bare NiSi(010), in the setting Pnma, whose b is the shortest axis, surface Ni atom (bonded to 4 Si, and to C and Pt of the adsorbate; 0.3 Å above the adsorbate-free surface's top heavy atom) beside reacted Pt(MeCp)Me3 (split into C2H6Pt (on Ni and Si), C6H7 (on Ni and Si) and CH3 (on Si)), coverage 0.89 per nm²; PBEsol ΔSCF on r²SCAN+rVV10 geometries (remark: its lab check passed, but had no case like this; the thin slab distorts; the surface is metastable, as it has a lower form; its calibration, in a metal, may not carry over; other products may be lower); Ni 2p3/2 core-level binding energy relative to EF (calibrated against one experimental peak): 852.85 eV
clean Ni(111) surface, surface Ni atom (bonded to 9 Ni, and to C and Mo of the adsorbate; 0.1 Å above the adsorbate-free surface's top heavy atom; one of 2 alike) beside reacted Mo(CO)6 (split into C5MoO5 (on Ni) and CO (on Ni)), coverage 1.20 per nm²; RPBE ΔSCF on r²SCAN+rVV10 geometries (remark: its lab check passed, but had no case like this; its calibration, in a metal, may not carry over; other products may be lower; about the mean of a spin-split line); Ni 2p3/2 core-level binding energy relative to EF (calibrated against one experimental peak): 851.86 eV